[HSE] (101) Sn4Rh surface [No. 125], 8.5-Å-thick slab: D(E) averaged from about 0.2 eV below to about 0.2 eV above EF = 0.331 states/eV per atom
[GGA-PBEsol] Mo10W3TiTa2 [No. 47] (remark: doubtful): mixing enthalpy with respect to P42/mmc TaW2Mo5 and P42/mmc TaTi2Mo5 = -27.09 meV atom⁻¹
[BLYP] CrB-type ScSi [Cmcm], Au substituting for Sc, 1 in 14 (remark: doubtful: it includes the strain energy of another functional's geometry): substitutional energy = 2.05 eV
[LDA] Si3C [No. 187], point defect N(C), sublattice concentration 1/8: substitutional energy = -0.60 eV